Simulation summary

Interstitial C (C<sub>i</sub>) in beta-trisilicon tetranitride (charge +2, Cs symmetry, local vibrational mode: the 2nd highest of 2, in a phonon gap) was studied in HSE06 at r²SCAN's lattice (remark: its lab check passed, but had no case like this; the structure may be metastable in r2SCAN; may lie within the host's longitudinal optical band), where its harmonic frequency equals 772 cm^-1.

Within r2SCAN, an O atom (bonded to 3 In and 1 Ga; 2.53 Å from the defect) at interstitial H (charge -1; as a hydroxyl; nearest metals Ga at 2.5 Å, In at 2.6 Å, In at 2.7 Å, Ga at 2.8 Å and In at 3.1 Å) in amorphous multicomponent oxide with In, Ga and Zn cations in a mole ratio of 4:1:1 (remark: such values missed their lab check; a learned potential made the glass; metals trap two of the electrons, and in HSE06 such forms are almost never as stable as charge +1; includes a lasting rearrangement of the glass) is found to have an oxygen-17 quadrupolar coupling C_Q of 3.21 MHz and an electric field gradient asymmetry parameter of 0.41.

Within optB88-vdW//rev-vdW-DF2, the SiF adsorbate layer on the mixed Ni–Si termination of NiSi(010) (axis convention b < a < c) (slab area 1.16 × 10⁻¹⁴ cm² per cell) (remark: not checked against measurements; the surface itself rearranges; at best metastable in rev-vdW-DF2; a forced packing, past saturation) is found to have an average formation energy ΔE<sub>form</sub> per adsorbed species at 13.9 adsorbates/nm², with gaseous HF, SiH<sub>4</sub> and H<sub>2</sub> as references of -1.13 eV.

Within r²SCAN+rVV10, the reaction MoOF4 → MoOF4* (between the inhibitors) at a full inhibitor layer of butanethiol (bound by BuSH → C4H9S* + ½ H2; 5.9 per nm²), less one molecule per cell, on clean (110) facet of Mo (1.54 nm² of surface per supercell) (remark: not checked against measurements; the adsorbed precursor is ionized, so this holds only at about one per cell; the inhibitors move aside, over an unknown barrier; the top may be a constrained point on the way into the layer) is found to have an activation energy E<sub>a</sub> referenced to the adsorbed state of 0.31 eV.

Within B3LYP-D4/C-PCM, the seventh transition state in the aqueous cleavage of the Si-O bond of SiF3-OSi(NH2)3 (a cluster model of silicon oxynitride) by HF2⁻ (3 further explicit waters, etchant at 1 mol/L, associative path; at this point: Si-O breaks) is found to have a silicon–oxygen separation along the bond to the leaving group of 3.023 angstrom and a modulus of the imaginary frequency ω<sub>i</sub> of 53 cm^-1.

Within ωB97X-D3(BJ), the product complex of the gas-phase reaction Ru(C2H5)Cp(CO)2 + SiH(OSiH3)3 → RuHCp(CO)2 + Si(OSiH3)3(CH2CH3) (singlet; second reactant: a molecular model of a hydride; surface modeled: silica) is found to have a distance between the Si and C atoms that become bonded in the reaction of 1.84 angstrom and a Si-C MBO (bond formed on reaction) of 1.15.

Within PBEsol, the band of the umbrella of SiH3 bonded to Si (one mode per cell) at the reacting site after the step SiH4(g) → SiH3* + H* (at the two atoms of one dimer (bare Si and bare Si)) on clean Si0.25Ge0.75(001)-2×1 (2.5 nm² cell) (remark: not checked against measurements; the product may have lower forms) is found to have an IR intensity per cell with the field normal to the surface of 110 km/mol.

Within r2SCAN, nickel monoboride (No. 63) (r²SCAN meta-GGA geometry, axes labelled b, c, a from longest to shortest) is found to have a Sharvin conductance per unit area through the (001) plane of 0.848 ×10¹⁵ S/m², a Sharvin conductance per unit area through the (100) plane of 0.583 ×10¹⁵ S/m², a Sharvin conductance per unit area through the (010) plane of 0.704 ×10¹⁵ S/m², a Sharvin conductance per unit area through the (110) plane of 0.604 ×10¹⁵ S/m², a Sharvin conductance per unit area through the (101) plane of 0.680 ×10¹⁵ S/m² and a Sharvin conductance per unit area through the (011) plane of 0.797 ×10¹⁵ S/m².

Within LDA, a 5-layer stack of MoS2 in AbA CaC AbA BaB AbA stacking (sites lettered from the bottom, anions in capitals) (remark: not checked against measurements) is found to have a vdW gap d<sub>vdW</sub> between layers 1 and 2 from the bottom (atomic plane to atomic plane) of 2.896 angstrom, a vdW gap d<sub>vdW</sub> between layers 2 and 3 from the bottom (atomic plane to atomic plane) of 2.898 angstrom, a vdW gap d<sub>vdW</sub> between layers 3 and 4 from the bottom (atomic plane to atomic plane) of 2.928 angstrom and a vdW gap d<sub>vdW</sub> between layers 4 and 5 from the bottom (atomic plane to atomic plane) of 2.926 angstrom.

The nearest metal to an H on metal at an O vacancy holding one H (charge -1; with two electrons trapped on metals) in amorphous InGaZnO4 of low density (4.75 g/cm³) was studied in HSE06 on r²SCAN geometries (remark: such values missed their lab check; a learned potential made the glass; most sites may ionize in a larger cell; some sites include a lasting rearrangement of the glass; most sites are probably less stable than at charge +1), where its mean absolute ⁷¹Ga NQCC (C_Q) across 16 sites where that atom is Ga equals 17.5 MHz, its minimum absolute ⁷¹Ga quadrupolar coupling constant C_Q among 16 sites where that atom is Ga equals 8.1 MHz, its ⁷¹Ga nuclear quadrupole coupling constant C_Q (largest absolute value, 16 sites with Ga in that position) equals 31.3 MHz and its 1σ scatter in the magnitude of C_Q(⁷¹Ga) over 16 sites occupied by Ga equals 7.5 MHz.

an isolated pair of neutral Li and W atoms (lowest electronic state found, relative to the separate atoms) was studied in scalar-relativistic Hartree-Fock (remark: not checked against measurements; lacks spin-orbit coupling, which matters here), where its two-body interaction energy at 1.3 Å separation equals 11.70 eV, its two-body interaction energy at 1.4 Å separation equals 8.522 eV, its two-body interaction energy at 1.5 Å separation equals 6.259 eV, its two-body interaction energy at 1.6 Å separation equals 4.626 eV, its two-body interaction energy at 1.8 Å separation equals 2.478 eV and its two-body interaction energy at 2 Å separation equals 1.250 eV.

Within r2SCAN, a defect pair of S substituting for O and Be substituting for Ga (S<sub>O</sub>–Be<sub>Ga</sub>) in monoclinic gallia (charge +3, at a 6-fold site of Ga and a 4-fold site of O, C1 but nearly Cs symmetry, atom: the defect's S, with 2 O, 1 Be and 1 Ga as neighbours) (remark: the structure may be metastable in r2SCAN) is found to have a largest eigenvalue of the on-site force-constant matrix (all other atoms held fixed) of 40.2 eV/Å², an on-site force constant along the intermediate principal axis (all other atoms fixed) of 36.1 eV/Å² and a lowest eigenvalue of the single-atom Hessian (all other atoms frozen) of 16.3 eV/Å².

Within r²SCAN+rVV10, bis(tert-butylimido)bis(dimethylamido)molybdenum adsorbed on a full inhibitor layer of bis(dimethylamino)dimethylsilane (bound by SiMe2(NMe2)2 → SiC4H12N* + C2H6N*; 1.1 per nm²) on clean TiN(100) (1.78 nm² of surface per supercell) is found to have a shortest adsorbate–surface H–Ti distance (H of the adsorbate, Ti of the surface) of 2.82 angstrom, a vertical position of the precursor's Mo atom relative to the topmost non-hydrogen atom of the unperturbed layer, positive above of 3.2 angstrom and a total Bader charge of the adsorbed molecule of -0.02 e.

a free-standing (110) film of 6 cation layers cut from tetragonal (P42/nmc) HfO2 (indexed on a 3.6 × 3.6 × 5.2 Å cell, with 2 × (O replaced by NH) on each face per 26 Å² cell) was studied in HSE06 on r²SCAN+rVV10 geometries (remark: this method missed its lab check; it may have no barrier to the lower form; sensitive to the arrangement of H; only metastable; the k-mesh can miss a band edge), where its bulk-referenced ionization potential (average of the two surfaces) equals 7.26 eV.

zb-GaN:In with In on 8.33% of cation sites (stress-free, Ga<sub>44</sub>In<sub>4</sub>N<sub>48</sub> SQS supercell, one configuration) was studied in HSE06 on r²SCAN+rVV10 geometries (remark: not checked against measurements), where its energy referenced to the wurtzite polymorph equals 19.2 meV per formula unit.

Within ωB97M(2)//PBE0-D3(BJ), the gas-phase reaction ZrMeCl3 → ZrMeCl2 + Cl (remark: not checked against measurements) is found to have a reaction enthalpy for bond cleavage at 298 K of 495.9 kJ mol⁻¹.

Within ωB97X-D3(BJ), the transition structure for formation of RhH(PF3)2 and SiHCl3 via gas-phase ligand exchange of RhCl(PF3)2 with SiH2Cl2 (step 1 of 2 on the singlet surface) is found to have a modulus of the imaginary frequency ω‡ of 41 cm^-1, a Rh···Si separation in the additional bonding contact between the reactants of 2.81 angstrom, a Mayer bond order of the extra rhodium–silicon bond connecting the two reactant fragments of 0.26 and an overall charge on the first reactant's atoms by Hirshfeld (stockholder) partitioning of -0.04 e.

the elementary step CH<sub>3</sub>CH(CH<sub>3</sub>)NH<sub>2</sub>* + * → CH<sub>3</sub>CH(CH<sub>3</sub>)NH* + H* on θ-CuAl<sub>2</sub>(001) with Al termination was studied in harmonic transition-state theory on RPBE//rev-vdW-DF2, where its log10 of the forward rate constant in s⁻¹ at 200 °C equals 4.8, its log10 of the forward rate constant in s⁻¹ at 300 °C equals 6.2, its log10 of the forward rate constant in s⁻¹ at 400 °C equals 7.3, its 300 °C reverse rate constant per site at unit coverages, log10(k/s⁻¹) equals 3.3 and its reactive sticking coefficient at 300 °C (log10) equals -6.7.

Within r²SCAN+rVV10//rev-vdW-DF2, HF adsorbed on Si-terminated MnP-type RhSi(011) (axes b < a < c) (remark: the same calculation in rev-vdW-DF2 missed its lab check) is found to have an adsorbate binding energy (negative = attractive) of -0.35 eV.

Within PBEsol ΔSCF on r²SCAN+rVV10 geometries, an I atom (bonded to 2 Ru and Al of the surface) of reacted TiI4 (split into I3Ti (on Al and Ru) and I (on Al and Ru)) on clean RuAl(110) (coverage 1.00 × 10¹⁴ cm⁻²) (remark: its lab check passed, but had no case like this; other products may be lower) is found to have a BE(I 3d5/2) relative to the Fermi edge with single-line experimental calibration of 619.71 eV.

the gas-phase ion-pair dissociation e⁻ + IrCl(NH2) → Ir(NH2)⁺ + Cl⁻ + e⁻ was studied in ωB97M-V//ωB97X-D3(BJ) (remark: not checked against measurements; a ground state's spin is unsure), where its thermodynamic energy threshold E<sub>thr</sub> at 0 K equals 8.32 eV.

Within r²SCAN+rVV10, a shorted MIM capacitor with a wurtzite AlN(0001) dielectric and Pd(111) electrodes (8 cation planes thick, fcc Pd strained to fit the film, abrupt single-domain model, at the interface that the polarization points toward) (remark: not checked against measurements) is found to have an interplanar distance from the film's interfacial cation layer to the nearest electrode plane of 2.29 angstrom, a first-layer buckling of the electrode of 0.12 angstrom, an areal charge density σ of the nearer electrode half from Bader analysis of -6.36 e/nm², an average Bader charge of the film's outermost N atoms of -2.35 e and a furthest extent of the film's nitrogen beyond its last cation layer towards the electrode of -0.62 angstrom.

F on O's site in amorphous Ga-Zn oxide (Ga:Zn = 1:5) (mean over sites, Fermi level at the conduction band minimum, against ½F2 and ½O2) was studied in r2SCAN (remark: a learned potential made the glass; not checked against measurements; some of its traps are shallow in r2SCAN, and may ionise in a larger cell), where its E<sub>form</sub>, charge state -1 equals 0.40 eV.

polar orthorhombic (Pca21) ZrO2 with K on 6.25% of the cation sites and compensating vacancies on 4.69% of the O sites (stress-free, one quasi-random Zr30K2O61 cell, single domain, axis 1 the long one and 3 along the polarization as counted from fluorite) was studied in r²SCAN+rVV10 (remark: not checked against measurements; a more distorted form of the stress-free polar phase is lower), where its piezoelectric coefficient e<sub>33</sub> equals -1.28 C/m2, its piezoelectric coefficient e<sub>31</sub> equals -1.25 C/m2, its piezoelectric coefficient e<sub>32</sub> equals -1.88 C/m2, its piezoelectric coefficient e<sub>15</sub> equals -0.20 C/m2 and its piezoelectric coefficient e<sub>24</sub> equals 0.50 C/m2.